Simulation summary

| Compound | Symmetry | Case | Theory | Remark | Result |
|---|---|---|---|---|---|
| the gas-phase reaction GeH3(NiPr2) → GeH3(NHiPr) + propene | - | - | PBE0-D3(BJ) | not checked against measurements | activation enthalpy at 298 K (one step) 258.3 kJ/mol; activation entropy at 298 K and 1 bar (one step) -5 J/(mol K) |
| substitutional N on the O site in amorphous In-Ga-O (In:Ga = 1:1) | - | charge -1, as a nitride ion, with N bonded to Ga at 1.84 Å, In at 2.06 Å, In at 2.06 Å | DFT-r2SCAN | a learned potential made the glass | highest harmonic wavenumber of the defect's atoms, with the host held 742 cm-1; Bader charge of that N -1.51 e |
| gas-phase dissociation dmbd → CH3C(CH2)CCH2 + CH3 | - | parent molecule: 2,3-dimethyl-1,3-butadiene | B2GP-PLYP-D3(BJ)//ωB97X-D3(BJ) | not checked against measurements | bond dissociation energy at 0 K 3.81 eV |
| Ru(0001), with a quarter layer of O in hcp hollows (2×2) | - | C atom (bonded to N and 3 C) of intact adsorbed tBuNH2, coverage 0.99 per nm² | RPBE ΔSCF on r2SCAN+rVV10 geometries | its lab check passed, but had no case like this; the hole is probably overscreened in this small cell | core-level C 1s binding energy (from the Fermi level, calibrated to one measured line) 286.08 eV |
| a-InGaZnO (In:Ga:Zn = 5:1:6) | - | O atom (bonded to 2 In and 1 Zn at 1.95 to 2.09 Å), defect-free quenched configuration #4 | HSE06 on r2SCAN geometries | such values missed their lab check; a learned potential made the glass | quadrupole coupling C_Q of ¹⁷O 4.63 MHz |
| a-Al<sub>2</sub>O<sub>3</sub> with a surface OH coverage of 7.2 per nm² | - | reaction O-[C10H23Si]* + MoCl5 → O-MoCl4* + [C10H23Si]Cl at a full inhibitor layer of (dimethylamino)dimethyl(octyl)silane (bound by SiMe2(nOct)(NMe2) + H* → SiC10H23* + C2H7N; 2.7 per nm²), 1.11 nm² of surface per supercell | r2SCAN+rVV10 | an unconfirmed saddle; energies may be too low, as the slab itself rearranged; one patch of a glass that a learned potential made; the slab has a lower form | Bader charge of the reacting Mo atom at the transition state 2.20 e |
| β-Si<sub>3</sub>N<sub>4</sub> | P6<sub>3</sub>/m, hexagonal | N-on-Si antisite (N<sub>Si</sub>), charge +2, spin 1/2, about Cs symmetry, nucleus: N with 2 Si at 1.72 Å, with the most spin | DD-PBE0 on HSE06 geometries | - | isotropic ¹⁴N hyperfine coupling a 23.7 MHz; axial ¹⁴N hyperfine coupling b (A∥ = a + 2b) 37.6 MHz; quadrupole coupling eQVzz/h of ¹⁴N 5.25 MHz; net spin on the atom (in its Voronoi cell) 0.789 electrons |
| Ta((CH3)3CN)(HN(CH3)2)(N(CH3)2)2(NH2) adsorbed on N-terminated ε-TaN(10-11) | - | - | optB88-vdW//rev-vdW-DF2 | the same calculation in rev-vdW-DF2 missed its lab check | formation energy (against Ta(s), CH4(g), NH3(g) and H2(g)) 2.33 eV |
| B1 P1 | F-43m, cubic | three-layer (111) twin lamella, for the pair of interfaces, repeat distance 55 Å | DFT-r2SCAN | not checked against measurements; a shift away from the gap comes only from the repetition | calculated band gap narrowing 0.004 eV; valence band edge relative to the perfect crystal's 0.041 eV; conduction band edge relative to the perfect crystal's 0.037 eV |
| bare (110) face of molybdenum | - | full inhibitor layer of thiophene (bound by thiophene → C4H4S*), 1.54 nm² surface unit cell, packing density 2.6 molecules/nm² | RPBE//r2SCAN+rVV10 | r2SCAN+rVV10 missed its lab check on layers' densities and losses; a denser layer of further products may form | mean reaction energy per molecule -2.43 eV; reaction energy of putting back the most weakly held molecule -2.29 eV |
| gas-phase reaction Sb(OEt)3 + HF → SbF(OEt)2 + EtOH | - | - | transition-state theory on ωB97M-V//PBE0-D3(BJ) | not checked against measurements; the reactants first form a complex; the barrier from the reactants' complex may be much higher | log10 of the rate per molecule in s⁻¹ under 100 Pa of the co-reactant (200 °C) 3.6; log10 of the rate per molecule in s⁻¹ under 100 Pa of the co-reactant (300 °C) 3.3; log10 of the rate per molecule in s⁻¹ under 100 Pa of the co-reactant (400 °C) 3.1 |
| gaseous MoO2EtCl | - | name: chloro(ethyl)dioxomolybdenum | ωB97M-V//ωB97X-D3(BJ) | not checked against measurements | vertical ionization energy 10.69 eV; adiabatic ionization energy 9.93 eV; vertical electron affinity 1.60 eV; adiabatic electron affinity 2.27 eV; anion vertical detachment energy 2.74 eV |